Simulation summary

* ordered GeSe₀.₂₅S₀.₇₅ in P-1, Ni replacing Ge, ordered-alloy cell, site 2i, S coordination number 3, mean interatomic distance to these S atoms 2.44 Å: HSE06 hybrid DFT (remark: less sure for a partly filled d or f shell; this method missed its lab check) acceptor ionization energy (0/−) 0.60 eV, acceptor level (0/−) below Ec 1.04 eV
* TiO₂ in the anatase structure with 1 interstitial Zn accompanying 1 Zn-for-Ti substitution per 16 formula units, zero-stress geometry in Pm, lowest-energy atomic arrangement found, directions of the perfect anatase cell, taking a ≤ b: DFT (PBEsol) (remark: not checked against measurements; functionals give different space groups; includes local shifts around the defects) site-averaged Ti polar displacement δa 0.004 Å, average b-axis polar displacement of titanium atoms 0.000 Å, site-averaged Ti polar displacement δc 0.005 Å
* pristine tungsten (110) substrate, C atom (bonded to 3 H and Si; one of 3 alike) of intact adsorbed trimethyl(pyrrolidino)silane, coverage 0.88 × 10¹⁴ cm⁻²: RPBE ΔSCF on r²SCAN+rVV10 geometries (remark: its lab check passed, but had no case like this) C 1s core-level binding energy relative to EF (calibrated against one experimental peak) 284.26 eV
* boron nitride in F-43m, complex of C replacing B and Be replacing B, charge 0, atom: Be with 4 N at 1.64 to 1.68 Å, part of the defect: HSE06 ΔSCF on r²SCAN geometries (remark: such values missed their lab check, which had only other elements) Be 1s XPS chemical shift vs. Be on the B site (q = -1) 0.81 eV
* [Ce(SO₄)(H₂O)₇]²⁺ + SO₄²⁻ = [Ce(SO₄)₂(H₂O)₅] + 2 H₂O (aqueous), ligand, in any protonation state: sulfate: PBE0-D3(BJ)/SMD//B3LYP-D4 with 12 explicit outer waters (remark: the same calculation in ωB97M-V/SMD missed its lab check; the method's mean absolute error on like measurements is 3.3 log units) log stability constant (log₁₀ K) at 25 °C 10.1
* the reaction (CH3)2NNH2* → CH3N(CH2)NH2* + H* on Ir(111) precovered with 7.8 CO per nm², 1.03 nm² cell: optB88-vdW//rev-vdW-DF2 (remark: the same calculation in rev-vdW-DF2 missed its lab check on clean surfaces' barriers; the layer rearranges into a higher form than its reference, and a lower one may exist) activation energy from the adsorbed reactant 1.24 eV, transition-state energy relative to that on the clean surface, both referenced to the gas phase 1.12 eV
* interstitial B near the interface of HfO2/SiO2 on Si(001) (model 2), 0.0 Å into the amorphous SiO2 from interface 3, the second interface of SiO2 with HfO2, bonded to 2 O at charge +3, bonded to 2 Hf + 1 O at charge -1: HSE06 hybrid DFT (remark: one site in one model; one charge is only metastable; a lower electronic state wasn't relaxed; includes a wider rearrangement of the stack; the defect moves or rebonds away from this site; a little of the charge lies in the stack's own bands; not converged with the cell's size; has a partly filled orbital; its depth differs with its charge; this method missed its lab check; includes rebonding) mass-weighted distortion ΔQ (+1/-1) 30.4 amu^½ Å
* CuAu-ordered Ga₀.₅Al₀.₅As in P-4m2, Co replacing Ga, ordered compound, μi set to the pure elements: r²SCAN with HSE06 band edges (remark: not checked against measurements) defect formation enthalpy with the Fermi energy at midgap 1.39 eV, preferred defect charge q with the electron chemical potential at mid-gap -1 e
* amorphous In-Zn oxide (In:Zn = 1:1), In atom (bonded to 5 O; 3.95 Å from the defect) at an O vacancy holding one H (charge +1; as H on metal; the missing O was bonded to 1 In and 3 Zn; nearest metals Zn at 2.0 Å, In at 2.2 Å, Zn at 2.3 Å, In at 3.0 Å and Zn at 3.1 Å): LAK on r²SCAN geometries (remark: such values missed their lab check, which had only other elements; a learned potential made the glass; includes a lasting rearrangement of the glass) C_Q(¹¹⁵In) 160 MHz
* single Ti adatom on bare TiN(111), ending in Ti: transition-state theory on r²SCAN+rVV10 with rev-vdW-DF2's prefactor (remark: this method missed its lab check on barriers; the slab's magnetism may be an artefact) single-path hopping rate in the most favorable direction at 25 °C 5.6e+10 s⁻¹, single-path hopping rate in the most favorable direction at 100 °C 1.2e+11 s⁻¹
* the aqueous cleavage of the Si-N bond of Si(NH2)2(OH)-NH2 (a cluster model of silicon nitride) by H3PO4 with H3O⁺, 3 further explicit waters, etchant at 1 mol/L, its parts already together, associative path: ωB97M-V/SMD//B3LYP-D4 (remark: this method missed its lab check; in ωB97M-V/SMD it lies below a neighboring minimum, so is no barrier from that side) fourth transition-state free energy with respect to infinitely separated reactants (hydrogen transfer, 25 °C) -124.9 kJ mol⁻¹
* vacancy-compensated Lu-doped Pca2₁ Hf₀.₅Zr₀.₅O₂, Lu on 6.25% of cation sites and vacancies on 1.56% of O sites, film constrained in plane to the (111) net of the polar phase, biaxially strained by +2%, own lowest-energy orientation, alloy modeled by one Hf₁₅Zr₁₅Lu₂O₆₃ SQS: r²SCAN+rVV10 crystal volume per cation-sublattice site 34.50 Å3, σin-plane, mean (+ tensile, − compressive) 6.4 GPa
* Os2Al3 in I4/mmm, free-standing 0.63 nm diameter [100] nanowire, 7 atoms per repeat, as Al4Os3: r2SCAN meta-GGA (remark: magnetic here, unlike the bulk, perhaps spuriously; functionals differ widely on its moments; another spin state competes) density of states at the Fermi level 0.480 states/(eV atom)
* α-cristobalite SiO2(101) with 4.9 single silanols per nm², band of the O-H stretch of weakly hydrogen-bonded OH bonded to Si (the lower in wavenumber of 2 such; 2 modes per cell) at the reacting site before the step O-H* + MoCl5 → O-MoCl4* + HCl, 1.6 nm² cell: r²SCAN+rVV10 (remark: such values missed their lab check in r2SCAN+rVV10) harmonic freq. (intensity-weighted avg.) 3697 1/cm, harmonic frequency ω of the deuterated analog (D for H) 2693 1/cm
* β-Si3N4(10-10) with 4.5 NH2 and 4.5 NH per nm², etch step (*N)3Si(NH2) + HF(g) + H2O(g) → (*N)3SiF + H2O(g) + NH3(g) (HF replacing NH2, with H2O as the proton's relay), 1.32 nm² cell: HSE06-D3(BJ)//r²SCAN+rVV10 with a ωB97M-V cluster correction (remark: not checked against measurements; a better way to the gas may need less) total desorption energy of the two gaseous products 1.04 eV
* 4H-carborundum, complex of Ti replacing Si and Sc replacing Si, 4H polytype, charge 0, spin 1/2, on the quasi-cubic site of Si and the quasi-cubic site of Si, about C1 symmetry, nucleus: C with 4 Si at 1.87 to 1.90 Å, 2.8 Å from the atom with the most spin, the lower in isotropic coupling's size of 2 such: DD-PBE0 on HSE06 geometries isotropic ¹³C hyperfine coupling constant 12.6 MHz, ¹³C anisotropic hyperfine parameter b (A∥ = a + 2b) 7.32 MHz, site spin magnetisation (Voronoi-cell integration) 0.066 electrons